PET-OMat-S (machine-learned potential) predicts that a neutral Cr vacancy in CrMoN2 (space group Pmm2) (32-atom cell, from the pure elements) has an energy of formation of 0.68 eV.
r2SCAN gives a neutral Li vacancy in LiF (space group Fm-3m) (54-atom cell, Li-rich) (remark: doubtful: it includes the strain energy of another functional's geometry) an energy of formation of 7.34 eV.
PET-OMat-S (machine-learned potential) gives the neutral Si_Sn defect in SnSi₅C₆ (space group #156) (48-atom cell, μ_i = μ_i(pure element)) an energy of formation of -3.30 eV.
MACE-MPA-0 (machine-learned potential) gives the neutral V_C defect (site 3 of 3) in Si₅C₃ (space group #1) (C-rich case, periodic cell with 32 atoms) an energy of formation of 1.28 eV.